{"formula": "thermal ALD of ruthenium films on the Ru(0001) substrate by sequential exposures to [Ru(acac)3] and O₂", "case": "doses: 10 Pa for 2 s then 100 Pa for 10 s, with 5 s purges, acac: acetylacetonate", "xc": "a mean-field microkinetic model on optB88-vdW//rev-vdW-DF2 (worse than guessing on published processes)", "remark": "this model missed its lab check; the model has no sink for the precursor's carbon, so any that stays limits growth", "ALD window lower temperature limit, 50–400 °C scan [°C]": 200}